{"formula": "CrMn2SnN", "sg": "P4/mmm", "xc": "r2SCAN meta-GGA", "colour CIELAB (L*)": 77, "colour CIELAB (a*)": 0.00, "colour CIELAB (b*)": 5, "colour CIELAB (C*)": 5}
{"formula": "Ca5LaZn6", "sg": "No. 65", "xc": "r2SCAN meta-GGA", "colour CIELAB (L*)": 82, "colour CIELAB (a*)": -4, "colour CIELAB (b*)": 5, "colour CIELAB (C*)": 6}
{"formula": "CaYAu2", "sg": "No. 123", "xc": "r2SCAN meta-GGA", "colour CIELAB (L*)": 72, "colour CIELAB (a*)": 17, "colour CIELAB (b*)": 16, "colour CIELAB (C*)": 23}
{"formula": "Ca2LaGeN", "sg": "No. 123", "xc": "r2SCAN meta-GGA", "colour CIELAB (L*)": 66, "colour CIELAB (a*)": 0.00, "colour CIELAB (b*)": -4, "colour CIELAB (C*)": 4}
{"formula": "Sc4Rh3Al16", "sg": "P4/mmm", "xc": "r2SCAN meta-GGA", "colour CIELAB (L*)": 79, "colour CIELAB (a*)": -1, "colour CIELAB (b*)": 3, "colour CIELAB (C*)": 3}
{"formula": "GdIr2B2", "sg": "Fddd", "xc": "r2SCAN meta-GGA", "colour CIELAB (L*)": 69, "colour CIELAB (a*)": 0.00, "colour CIELAB (b*)": -3, "colour CIELAB (C*)": 3}
{"formula": "BaAu4Al8Si", "sg": "I4/mmm", "xc": "r2SCAN meta-GGA", "colour CIELAB (L*)": 68, "colour CIELAB (a*)": 1, "colour CIELAB (b*)": -5, "colour CIELAB (C*)": 5}
{"formula": "CuZn2Ga", "sg": "No. 63", "xc": "r2SCAN meta-GGA", "colour CIELAB (L*)": 89, "colour CIELAB (a*)": -1, "colour CIELAB (b*)": -1, "colour CIELAB (C*)": 2}
{"formula": "MnCo3", "sg": "No. 225", "xc": "r2SCAN meta-GGA", "colour CIELAB (L*)": 83, "colour CIELAB (a*)": 2, "colour CIELAB (b*)": 5, "colour CIELAB (C*)": 5}
{"formula": "Nb2AuGa3", "sg": "No. 194", "xc": "r2SCAN meta-GGA", "colour CIELAB (L*)": 78, "colour CIELAB (a*)": -2, "colour CIELAB (b*)": 4, "colour CIELAB (C*)": 4}
{"formula": "Zn3InSb3", "sg": "No. 148", "xc": "r2SCAN+rVV10", "colour CIELAB (L*)": 75, "colour CIELAB (a*)": -1, "colour CIELAB (b*)": -6, "colour CIELAB (C*)": 6}
{"formula": "Zr6PdSb2", "sg": "P-62m", "xc": "r2SCAN meta-GGA", "colour CIELAB (L*)": 78, "colour CIELAB (a*)": 0.00, "colour CIELAB (b*)": 5, "colour CIELAB (C*)": 5}
{"formula": "ThNi2Si2", "sg": "I4/mmm", "xc": "r2SCAN meta-GGA", "colour CIELAB (L*)": 74, "colour CIELAB (a*)": -2, "colour CIELAB (b*)": 2, "colour CIELAB (C*)": 3}
{"formula": "La10Si8N3", "sg": "No. 189", "xc": "r2SCAN meta-GGA", "colour CIELAB (L*)": 71, "colour CIELAB (a*)": 5, "colour CIELAB (b*)": 0.00, "colour CIELAB (C*)": 5}
{"formula": "BaCuSn2S4", "sg": "No. 63", "xc": "r2SCAN meta-GGA", "colour CIELAB (L*)": 62, "colour CIELAB (a*)": -1, "colour CIELAB (b*)": -11, "colour CIELAB (C*)": 11}
{"formula": "In2Ga7Sn", "sg": "No. 65", "xc": "r2SCAN meta-GGA", "colour CIELAB (L*)": 93, "colour CIELAB (a*)": 0.00, "colour CIELAB (b*)": -1, "colour CIELAB (C*)": 1}
{"formula": "Sc2NiPt", "sg": "No. 225", "xc": "r2SCAN meta-GGA", "colour CIELAB (L*)": 67, "colour CIELAB (a*)": 6, "colour CIELAB (b*)": 12, "colour CIELAB (C*)": 14}
{"formula": "Y3RuGa3", "sg": "C2/m", "xc": "r2SCAN meta-GGA", "colour CIELAB (L*)": 76, "colour CIELAB (a*)": -1, "colour CIELAB (b*)": 6, "colour CIELAB (C*)": 6}
{"formula": "TiTe", "sg": "No. 109", "xc": "r2SCAN meta-GGA", "colour CIELAB (L*)": 72, "colour CIELAB (a*)": -2, "colour CIELAB (b*)": -5, "colour CIELAB (C*)": 5}
{"formula": "Li2Nb2OsIrGa2", "sg": "No. 115", "xc": "r2SCAN meta-GGA", "colour CIELAB (L*)": 76, "colour CIELAB (a*)": 0.00, "colour CIELAB (b*)": -1, "colour CIELAB (C*)": 1}
{"formula": "Y3IrAgAuIn3", "sg": "No. 174", "xc": "r2SCAN meta-GGA", "colour CIELAB (L*)": 77, "colour CIELAB (a*)": 4, "colour CIELAB (b*)": 4, "colour CIELAB (C*)": 5}
{"formula": "Y3RhIn3Ge2", "sg": "P-62m", "xc": "r2SCAN meta-GGA", "colour CIELAB (L*)": 76, "colour CIELAB (a*)": 2, "colour CIELAB (b*)": -3, "colour CIELAB (C*)": 4}
{"formula": "TiW3", "sg": "Fm-3m", "xc": "r2SCAN meta-GGA", "colour CIELAB (L*)": 78, "colour CIELAB (a*)": -1, "colour CIELAB (b*)": 2, "colour CIELAB (C*)": 3}
{"formula": "ScCo2Al10", "sg": "No. 63", "xc": "r2SCAN meta-GGA", "colour CIELAB (L*)": 82, "colour CIELAB (a*)": 1, "colour CIELAB (b*)": 1, "colour CIELAB (C*)": 1}